Simulation summary

Pd7Pt2In3 (space group Fmmm) by DFT (r2SCAN) → Im ε_inter at ħω = 3 eV 10, Im ε_inter at ħω = 5 eV 5.4
Ca2YPtO6 (space group P21/c) by DFT (r2SCAN) → electron occupation of the 4d subshell per yttrium atom 1.3, occupied Y 4d band center relative to the Fermi level -3.11 eV, electron occupation of the 5d subshell per platinum atom 7.3, occupied Pt 5d band center relative to the Fermi level -4.37 eV, electron occupation of the 2p subshell per oxygen atom 5.0, occupied O 2p band center relative to the Fermi level -2.64 eV
Bi2Sn3S6 (space group C2/m) by r2SCAN+rVV10 → elastic stiffness constant C46 -0.3 GPa
cubic Laves phase NpOs2 by DFT (r2SCAN) → density of states at the Fermi level 1.06 per eV per atom